Computed values

| Formula | Symmetry | Case | Theory | Result |
|---|---|---|---|---|
| Hf3ZrS4Se4 | Pm, #6 | 2D form, 1 layer thick | PBE+D3(BJ) | ionization potential (IP) 5.8 eV |
| Ag2AlGaSe4 | I-4, #82 | - | MACE-MPA-0 (machine-learned potential) | bulk modulus K 48 GPa |